{"compound": "WCoGe₂Si₂", "space_group": "P4/mmm, no. 123", "method": "GAM", "formation energy from the elements [eV per atom]": -0.4}
{"compound": "Ag₃Au₃Sn₄Sb₄ (silver gold tin antimonide)", "space_group": "P-1, no. 2", "method": "PBEsol", "formation energy from the elements [eV per atom]": -0.1}
{"compound": "Sc₂Pt₁₀SbAs", "space_group": "I4/mmm, no. 139", "method": "r2SCAN", "formation energy from the elements [eV per atom]": -0.8}
{"compound": "Nb₃V₂N₅ (niobium vanadium nitride)", "space_group": "Cm, no. 8", "method": "rev-vdW-DF2", "remark": "doubtful: it includes the strain energy of another functional's geometry", "formation energy from the elements [eV per atom]": -1.3}